First-principles data

Ge3Si3N8 (space group R3), neutral Si vacancy, 28-atom cell / PBEsol / calculated largest gap near E_F 1.753 eV / calculated gap between the highest occupied and lowest unoccupied levels 0.000 eV
monoclinic cadmium zinc tungsten oxide (CdZnW2O8) (space group P2), neutral missing tungsten atom (4-fold site), 24 atoms/cell / PBEsol / calculated largest gap near E_F 2.717 eV / calculated gap between the highest occupied and lowest unoccupied levels 2.717 eV
rhombohedral zinc metastannate (space group R3c), bismuth substitutional on tin, sublattice concentration 1/8 / PBE / calculated largest gap near E_F 0.800 eV / calculated gap between the highest occupied and lowest unoccupied levels 0.000 eV; vs experiment: undoped ZnSnO3 (R3c): band gap = 3.4 eV
beta-germanium nitride, neutral nitrogen self-interstitial, 42 atoms/cell / PBEsol0 / calculated largest gap near E_F 3.145 eV / calculated gap between the highest occupied and lowest unoccupied levels 3.145 eV / total magnetization of the cell 1 μ_B / maximum spin magnetic moment on a single atom 0.580 μ_B